Computed values

The (10-10) surface of NiAs-type VP (space group P63/mmc, hexagonal) (8.0-Å-thick slab) was studied in PBEsol, where its work function Φ equals 4.84 eV.
The (110) surface of Ti2CN (space group P4/mmm, tetragonal) (4.2-Å-thick slab) was studied in PW91, where its work function Φ equals 3.15 eV.
The (001) surface of rock-salt InAs (16.9-Å-thick slab) was studied in PBE+D3(BJ), where its work function Φ equals 4.49 eV. Experiment gives InAs (zincblende, F-43m) a work function of 4.55 eV.
The (010) surface of Lu2YN3 (space group Immm, orthorhombic) (9.6-Å-thick slab) was studied in PBEsol, where its work function Φ equals 2.94 eV.